1. MgMnGe, film, in (001) orientation,, about 13 Å thick: PBEsol total magnetic moment per atom 0.64 Bohr magnetons per atom
2. tetragonal Mn2CoNi(110) slab (P4/mmm), 8.1 Å film: LDA total magnetic moment per atom 1.99 Bohr magnetons per atom
3. orthorhombic CoAgCu3 (Imm2): PBE total magnetic moment per atom 0.35 Bohr magnetons per atom
4. cubic nickel (Ni) (Fm-3m): PBE total magnetic moment per atom 0.63 Bohr magnetons per atom; vs expt.: saturation moment per atom = 0.6 μB (bulk)